Measurements on Y6Si2.5S14 (alloy, hexagonal, P63) find a band gap of 2.4 eV. At the HSE06 hybrid DFT level, Y12Si5S28 in P1 shows a calculated band gap with spin-orbit coupling of 2.68 eV.